Simulation summary

r²SCAN run on intermetallic Na3Li4Cu18 (space group P4/mmm) finished: frequency of the lowest-lying optical mode = 22 1/cm, maximum phonon frequency ω_max at the Gamma point (no NAC) = 466 1/cm, ν(Na) for oscillation in unison with its own images = 81 1/cm